DFT results

compound & case & functional & remark & equilibrium defect charge at E_F − E_V = 0, referenced to the 4H-SiC valence band [e] & defect charge state with the Fermi level at the conduction band edge of 4H-SiC [e] \\
\hline
C vacancy near the SiO2/4H-SiC interface, with SiO2 on both polar faces & 0.6 Å from interface 2 toward the 4H-SiC bulk, C face (000-1) of 4H-SiC in contact with SiO2, Si-coordinated site, CN = 4 & TASK & one site in one model; shallow levels aren't counted; the defect moves or rebonds away from this site & 2 & -2 \\
undercoordinated C site (three Si neighbors, one dangling bond) to which F has been added near the boundary between Al2O3 and 4H-SiC(0001) & 1.0 Å from the Al2O3/4H-SiC(000-1) C-face interface (interface 2), on the 4H-SiC side & HISS & one site in one model; shallow levels aren't counted; a lower structure may be missing; the passivant doesn't stay bonded at the defect; the defect moves or rebonds away from this site & 0.00 & -2 \\